DFT results

PBE run on guanajuatite (bismuth(III) selenide), (001) face, 5.7 Å thin film finished: γ_surf = 0.2 J m-2
PBE run on C54 titanium disilicide (Fddd), neutral silicon monovacancy (V_Si), 36-atom supercell at -3% (010) epitaxial strain finished: density of states N(E) averaged over approximately EF ± 0.4 eV = 0.427 states/eV per atom